First-principles data

HSE06+D3(BJ) gives Hf₂S₃Se₃Ta [R3, No. 146] a calculated band gap of 0.0 eV. DFT-HSE06 gives IrSb₂Zr₆ [P-62m, No. 189] a calculated band gap of 0.0 eV. DFT-HSE06 predicts that the (110) surface of CaY2Cu [P4/mmm] (7.4 Å film) has a calculated band gap of 0.0 eV. DFT-PBEsol gives the (10-10) surface plane of FSeY [P6₃/mmc, No. 194] (3.5-Å-thick slab) a calculated band gap of 2.1 eV. DFT-HSE06 predicts that the (11-20) surface of MoAlN2 [P3m1] (6.0 Å film) has a calculated band gap of 0.8 eV. DFT-PBEsol predicts that the (10-10) surface plane of CoCuSn₂ [P-3m1, No. 164] (3.4-Å-thick slab) has a calculated band gap of 0.0 eV. DFT-HSE06 gives Cl₃Pb [Fm-3m, No. 225] a calculated band gap of 1.1 eV. DFT-PBEsol gives Sc2CrF8 [C2/m] a calculated band gap of 0.4 eV. r²SCAN+D3(BJ) predicts that a sheet of HfSeH2 [R-3m] (1 layer) has a calculated band gap of 1.2 eV. DFT-HSE06 predicts that the (110) surface plane of GaNi₈Pt₂ [C2/m, No. 12] (6.9-Å-thick slab) has a calculated band gap of 0.0 eV. PBEsol+DMFT gives Co₆CuIr₂Ru₆ [Cm, No. 8] (remark: not the ground state) a calculated band gap of 0.0 eV. TM gives a (001) film of RhSb (about 10 Å thick, with As for the outermost Sb) a calculated band gap of 0.0 eV.